Q: What does r2SCAN on r2SCAN+rVV10 geometries give for HfS2(P-3m1):Nb_Hf 2.08%, 3.1×10²⁰ cm⁻³ (bulk layered crystal, periodic array of neutral dopants, at the undoped r2SCAN+rVV10 lattice, site symmetry 2/m, no spin-orbit coupling) (remark: not checked against measurements; another form is close in energy, and other methods may prefer it)?
A: The mean energy of the minority-spin Nb d level in the conduction band above the valence band edge is 1.45 eV, the lowest energy of the minority-spin Nb d-like level lying in the conduction band, measured from the valence-band maximum is 1.28 eV, the top of the minority-spin-channel Nb d band inside the conduction band, referenced to the VBM is 1.53 eV, the occupancy of the minority-spin Nb d resonance in the conduction band is 0.0 % and the localisation on Nb of the minority-spin Nb d level resonant in the conduction band is 40 %.